DFT results

formula, system, method, remark, result
gaseous SiH2ClSiH2Cl, -, ωB97X-D3(BJ), -, μ 0.00 D
"gaseous GaC3H7S2, the monomer of Ga2(C2H4S2)2(Me)2 (C2H4S2 has SMILES [S-]CC[S-])", "from the crystal with space group P-1, 1 formula unit per primitive cell", rev-vdW-DF2, a free molecule has an imaginary mode, μ 0.12 D
neutral F atom interacting with a neutral Ga atom in vacuum, "lowest-energy state found, μ > 0 for Ga(δ+) polarity", scalar-relativistic r2SCAN, -, dipole moment function μ(R) at R = 1 Å -2.55 D; dipole moment function μ(R) at R = 1.1 Å -1.94 D; dipole moment function μ(R) at R = 1.2 Å -1.37 D; dipole moment function μ(R) at R = 1.3 Å -0.80 D; dipole moment function μ(R) at R = 1.4 Å -0.21 D; dipole moment function μ(R) at R = 1.5 Å 0.40 D
gaseous Ni(C2H4)(CO)2, name: dicarbonyl(ethylene)nickel, ωB97M-V without VV10//ωB97X-D3(BJ), -, dipole moment μ 0.88 D
gaseous YCl2(NMe2), -, PBE0-D3(BJ), -, μ 3.02 D; ε_HOMO -6.68 eV; computed energy difference between the LUMO and the HOMO 4.54 eV; zero point energy 217.9 kJ mol⁻¹; standard molar entropy S°_m(298 K) 410 J/(mol K); harmonic vibrational frequency of the most intense IR band 2976 cm^-1
neutral Ga atom interacting with a neutral Mo atom in vacuum, "lowest-energy state found, μ > 0 for Mo(δ+) polarity", scalar-relativistic r2SCAN, -, dipole moment function μ(R) at R = 0.7 Å 4.09 D; dipole moment function μ(R) at R = 0.8 Å 4.42 D; dipole moment function μ(R) at R = 0.9 Å 5.18 D; dipole moment function μ(R) at R = 1 Å 4.90 D; dipole moment function μ(R) at R = 1.1 Å 4.51 D; dipole moment function μ(R) at R = 1.2 Å 4.11 D
gaseous [TiF4]2, -, PBE0-D3(BJ), -, μ 0.01 D; ε_HOMO -12.46 eV; computed energy difference between the LUMO and the HOMO 8.76 eV; zero point energy 53.8 kJ mol⁻¹; standard molar entropy S°_m(298 K) 467 J/(mol K); harmonic vibrational frequency of the most intense IR band 822 cm^-1
gaseous SnF4(OMe2), -, PBE0-D3(BJ), -, μ 6.20 D; ε_HOMO -9.66 eV; computed energy difference between the LUMO and the HOMO 7.38 eV; zero point energy 238.6 kJ mol⁻¹; standard molar entropy S°_m(298 K) 441 J/(mol K); harmonic vibrational frequency of the most intense IR band 649 cm^-1
gaseous GeCl2(CO), -, PBE0-D3(BJ), -, μ 2.75 D; ε_HOMO -7.92 eV; computed energy difference between the LUMO and the HOMO 5.67 eV; zero point energy 22.4 kJ mol⁻¹; standard molar entropy S°_m(298 K) 377 J/(mol K); harmonic vibrational frequency of the most intense IR band 362 cm^-1
gaseous Mo(SiH3O)2F2, -, ωB97X-D3(BJ), -, μ 1.39 D
gaseous Al(CF3)2, name: bis(trifluoromethyl)aluminium, ωB97M-V without VV10//ωB97X-D3(BJ), -, dipole moment μ 3.04 D
neutral Zn atom interacting with a neutral Re atom in vacuum, "lowest-energy state found, μ > 0 for Re(δ+) polarity", scalar-relativistic r2SCAN, -, dipole moment function μ(R) at R = 2.4 Å 0.54 D; dipole moment function μ(R) at R = 2.6 Å -0.98 D